Sc2TiAs3(110) surface (#139), 5.3 Å thick film | HSE06 (remark: doubtful) | E_vac − EF: 3.88 eV
GeS2 (#43), In replacing Ge (InGe) (site 1 of 2), 1/12 substitution | PBEsol | substitution energy E_sub: 0.89 eV
Mg5Pd (#157), Pt replacing Pd (PtPd), 1/12 substitution | r2SCAN | D(E) averaged from about 0.4 eV below to about 0.4 eV above EF: 0.364 states/eV per atom
Mn3Ga2Al2(100) surface (#12), 12.1 Å thick film | PBEsol | E_vac − EF: 4.37 eV
KAuTe2 (#127) | revTPSS | electron band mass: 0.56 m₀
Pt5NiCu6 (#71) | EAM (force field) | average volume per atom: 12.4 Å³/atom
BeCdSn2As4 (I-42m), neutral Sn vacancy, 32-atom cell | r2SCAN | average outward relaxation of the first-neighbor shell around the defect: -0.198 angstrom | maximum host-atom displacement: 0.205 angstrom
Ta4Nb5 (I4/mmm), (100) surface, 19.7 Å film | SOGGA | D(E) averaged from about 0.2 eV below to about 0.2 eV above EF: 1.083 states/eV per atom
Ti9In3O2 (#164), neutral In-on-Ti antisite (InTi) (13-fold site), 28-atom supercell | mTASK | D(E) averaged from about 0.4 eV below to about 0.4 eV above EF: 0.759 states/eV per atom
In4AlAs3Sb2 (#160) | PBEsol | D(E) averaged from about 0.4 eV below to about 0.4 eV above EF: 0.063 states/eV per atom
CdZnSe2 (R3m), (11-20) surface, 6.2 Å film | HSE06 | E_vac − E_CBM: 3.68 eV
epsilon1-Cu3Ge | PBEsol | average volume per atom: 12.3 Å³/atom
Cu7Al (#225) | HSE06 | D(E) averaged from about 0.4 eV below to about 0.4 eV above EF: 0.214 states/eV per atom
Ca4Au2Ge (R-3m), (10-11) surface, 12.9 Å film | r2SCAN | theoretical band gap Eg: 0.00 eV
chalcopyrite CuAlTe2, Re replacing Cu (ReCu), 1/10 substitution | TASK | cell spin magnetic moment: 2 μ_B | largest local spin magnetic moment μ_spin: 1.340 μ_B
La4InCl5 (#2), neutral Cl interstitial (Cl_i), 30-atom supercell | SG4 | D(E) averaged from about 0.4 eV below to about 0.4 eV above EF: 0.509 states/eV per atom
RhNiCu2(100) surface (#119), 7.3 Å thick film | LDA | D(E) averaged from about 0.2 eV below to about 0.2 eV above EF: 1.413 states/eV per atom | electron spin polarization in an energy window around EF: -24.42 % | largest local spin magnetic moment μ_spin: 0.379 μ_B
LaTa2Fe3(110) surface (#123), 6.4 Å thick film | optPBE-vdW | total magnetic moment per atom: 0.38 μ_B/atom
Pd5Cu2Sb (#69), Ni replacing Cu (NiCu), 1/8 substitution | r2SCAN | D(E) averaged from about 0.4 eV below to about 0.4 eV above EF: 0.505 states/eV per atom | electron spin polarization in an energy window around EF: -12.06 % | cell spin magnetic moment: 1.629 μ_B | largest local spin magnetic moment μ_spin: 1.198 μ_B
MnCo2Sn (#225) | HSE12 | D(E) averaged from about 0.4 eV below to about 0.4 eV above EF: 0.362 states/eV per atom | electron spin polarization in an energy window around EF: -51.34 % | largest local spin magnetic moment μ_spin: 4.250 μ_B [lab value: ordered moment = 3.6 μB (L2_1, for Mn)]
MgCdZnTe3(010) surface (#44), 6.7 Å thick film | PBEsol | theoretical band gap Eg: 1.69 eV
La2Pd4Zn3In (P-4m2), neutral La interstitial, 30-atom cell, from the pure elements | PET-OMAD-S (machine-learned potential) (remark: doubtful: it relaxed to a cell whose proportions differ from the given one's by over 8%) | energy of formation: 1.64 eV
TlI3(001) surface (#62), 4.8 Å thick film | WC | E_vac − E_CBM: 3.91 eV
TaCr2 (#141) | r2SCAN | theoretical band gap Eg: 0.00 eV
Ta5W4Cu(101) surface (#123), 12.6 Å thick film | HSE06 | E_vac − EF: 3.90 eV
Sc2MnFeCGe2 (Cm) | HSE06 | theoretical band gap Eg: 0.00 eV
CoPdCuSn (#156), Al replacing Co (AlCo), 1/9 substitution | r2SCAN+rVV10 (remark: doubtful) | substitution energy E_sub: -1.40 eV
BaGdO3(10-10) surface (#167), 7.1 Å thick film | r2SCAN | E_vac − E_CBM: 4.35 eV
Zr2C (#12) | r2SCAN | D(E) averaged from about 0.4 eV below to about 0.4 eV above EF: 0.552 states/eV per atom
Cs2MoOF5(100) surface (#107), 9.7 Å thick film | HSE06 | surface energy γ: 0.11 J/m^2
SrZnSb2(100) surface (#139), 6.5 Å thick film | r2SCAN | surface energy γ: 0.66 J/m^2
Mg2NiAg (P4/mmm) | PBEsol | average volume per atom: 15.7 Å³/atom